Computed values

Compound; Case; Theory; Remark; Result
thermal ALD of TiSi2 on Si-terminated C49-TiSi2(021) (axes a < c < b) from Ti(N(CH3)2)4, then SiHCl3, then H2; doses: 10 Pa for 2 s then 100 Pa for 10 s then 100 Pa for 10 s, with 5 s purges; a mean-field microkinetic model on optB88-vdW//rev-vdW-DF2 (worse than guessing on published processes); "this model missed its lab check; the model has no sink for the precursor's carbon, so any that stays limits growth; no growth of TiSi2, with solid Si3N4 favoured; that may be false, as this functional puts deposition too far uphill; not yet steady"; "net Si growth per cycle at 200 °C -0.030 atoms/nm²; net Ti growth per cycle at 200 °C -0.015 atoms/nm²"
TaBr₅/SiH₄ thermal ALD of TaSi₂ (TaBr₅ dosed first) on Si-terminated TaSi₂(101̄2); doses: 10 Pa for 2 s then 100 Pa for 10 s, with 5 s purges; a mean-field microkinetic model on optB88-vdW//rev-vdW-DF2 (worse than guessing on published processes); "this model missed its lab check; some by-products' volatility is assumed; saturation is unsure, as dense layers rebuild the surface; self-limited growth"; "net Si growth per cycle at 300 °C 1.2 atoms/nm²; net Ta growth per cycle at 300 °C 0.63 atoms/nm²"